Computed values

MgAl3 in Cmmm, neutral vacant Al site (next to 8 Al and 4 Mg), 32-atom cell
functional: DFT-r2SCAN
remark: doubtful: the k-mesh, or the interpolation on it, may be too coarse
mean density of states in a window of roughly ±0.4 eV centred on E_F: 0.374 states/eV per atom

Hf2Zr3TaN6 in P3m1, substitutional Nb impurity at the Hf site (site 2 of 2), 16.7% Nb
functional: DFT-PBE
mean density of states in a window of roughly ±0.4 eV centred on E_F: 0.322 states/eV per atom

HfTaN2 in P-6m2
functional: DFT-PBE
mean density of states in a window of roughly ±0.4 eV centred on E_F: 0.339 states/eV per atom
Hill-averaged shear modulus G_H: 174.5 GPa
Hill-averaged Young's modulus: 436.9 GPa
C11: 563.5 GPa
C12: 171.6 GPa
C13: 147.4 GPa

A15 Nb3Al in Pm-3n, neutral vacant Al site, 32-atom cell
functional: SCAN
mean density of states in a window of roughly ±0.4 eV centred on E_F: 1.218 states/eV per atom